According to PBEsol, CrH₆Li₃ (C2/m) has a cell length a of 8.423 Å, a unit-cell edge length b of 4.847 Å, a unit-cell edge length c of 4.762 Å, a mass per unit volume of 1.628 g/cm^3, a mean nearest-neighbor separation of 1.755 Å and an angle β between the conventional lattice vectors a and c of 124.2 degrees.

According to PBEsol, CdLa₃O₄ (Pm-3m) has a cell volume per atom of 16.3 Å^3/atom.

According to r²SCAN+SOC, CdLa5S8 (I-4) has a mean density of states in a window of roughly ±0.4 eV centred on EF of 0.338 states/eV per atom.

According to HSE06, ScNiNO (Pmmm) (remark: doubtful: it includes the strain energy of another functional's geometry) has an enthalpy of formation of -1.86 eV per atom.

At the MS0 level, Cr₂NZn (P6₃/mmc) shows an enthalpy of formation of 0.04 eV per atom.

According to HSE06, Al₅As₅InSb (P3m1) (at 4 GPa) has a cell volume per atom of 23.5 Å^3/atom.

At the rSCAN level, C₆H₈Cl₂N₂Ni (P2/c) (remark: doubtful: it includes the strain energy of another functional's geometry) shows an enthalpy of formation of -0.29 eV per atom.

At the HSE06 level, PbSe₅Zn₄ (I4/mmm) shows a theoretical band gap Eg of 0.00 eV.

According to r²SCAN+SOC, Au₂CuSn₄ (R-3m) has an enthalpy of formation of -0.06 eV per atom.

At the HSE06 level, MoSe₃Te₃W₂ (P3m1) (at 1 GPa) shows a mean density of states in a window of roughly ±0.2 eV centred on EF of 0.221 states/eV per atom.

At the HSE06+D3 level, iodine trichloride (ICl₃) (P-1) (at 1.5 GPa) shows a theoretical band gap Eg of 2.70 eV.

At the rVV10 level, NbPt₄Se₈Te₂ (P3m1) shows a mean density of states in a window of roughly ±0.4 eV centred on EF of 0.390 states/eV per atom.